Al₂Zr₂Se₃S₃ [Pm] by rev-vdW-DF2 (remark: doubtful: it includes the strain energy of another functional's geometry) -> enthalpy of formation -1.17 eV/atom
LiYbSn [P-6m2] by DFT (r2SCAN) -> density of states N(E) averaged over approximately EF ± 0.2 eV 0.376 states/eV per atom